[r²SCAN on r²SCAN+rVV10 geometries] F-terminated Si(100)-(2×1) (one F per dimer atom), reacted Cl2 (split into 2 × Cl (on Si)), at a coverage of 0.85/nm² (remark: other products may be lower): adsorbate-induced VL shift vs. the surface before adsorption = -0.22 eV
[r²SCAN on r²SCAN+rVV10 geometries] CH3-functionalized α-cristobalite SiO2(101) with 4.9 Si–CH3 sites/nm², reacted XeF2 (split into CH3FXe (with CH3 from the slab, with no bond to the surface) and F (on Si)), at a coverage of 0.61/nm² (remark: other products may be lower): adsorbate-induced VL shift vs. the surface before adsorption = 0.29 eV
[r²SCAN on r²SCAN+rVV10 geometries] bare m-HfO2(-111) surface, adsorbed product of the step SiMe3(NMe2) → SiMe3* + NMe2*, at a coverage of 0.76/nm² (remark: the product may have lower forms): adsorbate-induced VL shift vs. the surface before adsorption = -0.64 eV
[r²SCAN on r²SCAN+rVV10 geometries] amorphous InGaZnO4 bearing 6.9 OH groups per square nanometer, intact adsorbed aniline, at a coverage of 0.86/nm² (remark: one small patch, and a learned potential made the glass; the surface is metastable, as it has a lower form): adsorbate-induced VL shift vs. the surface before adsorption = -0.52 eV
[r²SCAN on r²SCAN+rVV10 geometries] NH2/NH-terminated β-Si3N4(10-10) with 4.5 NH2 nm⁻² and 4.5 NH nm⁻², adsorbed product of the step N-H* + Hf(NMe2)4 → N-Hf(NMe2)3* + HNMe2, at a coverage of 0.76/nm² (remark: the product may have lower forms): adsorbate-induced VL shift vs. the surface before adsorption = 0.27 eV
[r²SCAN on r²SCAN+rVV10 geometries] hydroxylated α-Al2O3(1-102) surface with 4.1 terminal and 4.1 bridging OH groups per nm², adsorbed product of the step O-H* + SiMe3(NMe2) → O-SiMe3* + HNMe2, at a coverage of 0.82/nm² (remark: the product may have lower forms): adsorbate-induced VL shift vs. the surface before adsorption = 0.07 eV
[r²SCAN on r²SCAN+rVV10 geometries] bare, unpassivated (100) MgO, intact adsorbed Ti(NMe2)4, at a coverage of 0.71/nm²: adsorbate-induced VL shift vs. the surface before adsorption = -0.21 eV
[r²SCAN on r²SCAN+rVV10 geometries] H-terminated Ge(100)-(2×1) (one H per dimer atom), adsorbed product of the step Ge-H* + SiMe3(NMe2) → Ge-SiMe3* + HNMe2, at a coverage of 0.78/nm² (remark: the product may have lower forms): adsorbate-induced VL shift vs. the surface before adsorption = -0.34 eV
[r²SCAN on r²SCAN+rVV10 geometries] Si0.5Ge0.5(100)(2×1) surface with one hydrogen atom bonded to each end of every dimer, adsorbed product of the step Si-H* + MoO2Cl2 → Si-MoO2Cl* + HCl, at a coverage of 0.82/nm² (remark: one random arrangement of the alloy; the product may have lower forms): adsorbate-induced VL shift vs. the surface before adsorption = 0.50 eV
[r²SCAN on r²SCAN+rVV10 geometries] hydroxylated bixbyite In2O3(111) substrate with 3.4 × 10¹⁴ bridging OH groups/cm², adsorbed product of the step O-H* + SiMe3(NMe2) → O-SiMe3* + HNMe2, at a coverage of 0.56/nm² (remark: the product may have lower forms): adsorbate-induced VL shift vs. the surface before adsorption = 0.07 eV